First-principles data

With r2SCAN, we obtain for the point defect Sn_Ga in AuC2GaTi4 in P-6m2, No. 187 (on 1 of 4 sublattice sites) an electronic DOS in a window of about ±0.4 eV centered on the Fermi energy of 0.535 states/eV per atom.
With HSE06, we obtain for Ge3Pu in Pm-3m, No. 221 (remark: not the ground state; doubtful: the cells may be in different spin or electronic states, so their differences needn't come from the stated change) an electronic DOS in a window of about ±0.4 eV centered on the Fermi energy of 0.569 states/eV per atom, an electron spin polarization in an energy window around EF of 26.68 % and a largest local spin magnetic moment μ_spin of 4.829 μ_B.
Calculations on Mo3NbS2Se6 in Cm, No. 8 with r²SCAN+rVV10 yield an electronic DOS in a window of about ±0.4 eV centered on the Fermi energy of 0.276 states/eV per atom.
With HSE06, we obtain for the point defect Bi_Sn in LaMgSn in P6_3/mmc, No. 194 (on 1 of 12 sublattice sites) an electronic DOS in a window of about ±0.4 eV centered on the Fermi energy of 0.240 states/eV per atom.
Calculations on the point defect Mn_Ru (site 3 of 3) in Al7RhRu6 in P4/mmm, No. 123 (dopant: Mn, 8.33%) with optB88-vdW yield an electronic DOS in a window of about ±0.4 eV centered on the Fermi energy of 0.658 states/eV per atom, an electron spin polarization in an energy window around EF of -10.26 %, a net spin magnetisation per cell of 2.945 μ_B and a largest local spin magnetic moment μ_spin of 2.609 μ_B.
Calculations on the point defect Rh_Zr (q = 0) in InIrRhZr in I-4m2, No. 119 (32-site supercell) with r²SCAN+D3(BJ)-ATM+SOC yield an electronic DOS in a window of about ±0.4 eV centered on the Fermi energy of 0.345 states/eV per atom.
With r²SCAN+D3(BJ)-ATM, we obtain for the point defect Va_W (q = 0) in Mo3TaW2 in P4/mmm, No. 123 (24-site supercell) an electronic DOS in a window of about ±0.4 eV centered on the Fermi energy of 0.638 states/eV per atom.
With HSE06, we obtain for the point defect Cd_Ga (site 3 of 3) in Ca2Ga4SiZn3 in C222, No. 21 (on 1 of 12 sublattice sites) an electronic DOS in a window of about ±0.4 eV centered on the Fermi energy of 0.206 states/eV per atom.
Calculations on the point defect Ge_Sn (site 4 of 4) in Mg2Sn4Sr in P-1, No. 2 (on 1 of 16 sublattice sites) with HSEsol yield an electronic DOS in a window of about ±0.4 eV centered on the Fermi energy of 0.302 states/eV per atom.
With HSE06, we obtain for Al4IrNi2Rh in P4/mmm, No. 123 an electronic DOS in a window of about ±0.4 eV centered on the Fermi energy of 0.306 states/eV per atom.
With PBEsol, we obtain for the point defect P_C (site 2 of 3) in C5Ta4Ti in R-3m, No. 166 (on 1 of 20 sublattice sites) an electronic DOS in a window of about ±0.4 eV centered on the Fermi energy of 0.299 states/eV per atom.
Calculations on As2Bi3La6Sb in C2, No. 5 with vdW-DF2 yield an electronic DOS in a window of about ±0.4 eV centered on the Fermi energy of 0.197 states/eV per atom.
Calculations on a neutral Ru-on-Ti antisite in TiTaMoRu in F-43m (32-atom cell) with SG4 yield an electronic DOS in a window of about ±0.4 eV centered on the Fermi energy of 0.616 states/eV per atom.
Calculations on CsF2 in I4/mmm, No. 139 with BEEF-vdW yield an electronic DOS in a window of about ±0.4 eV centered on the Fermi energy of 0.597 states/eV per atom.
Calculations on the point defect Hf_Ta in AlMoTaTi in P4mm, No. 99 (on 1 of 8 sublattice sites) with MS1 yield an electronic DOS in a window of about ±0.4 eV centered on the Fermi energy of 0.551 states/eV per atom.
With PBEsol, we obtain for the point defect I_Te (4-fold site) in GeSc4Te4 in C2/m, No. 12 (on 1 of 24 sublattice sites) an electronic DOS in a window of about ±0.4 eV centered on the Fermi energy of 0.200 states/eV per atom.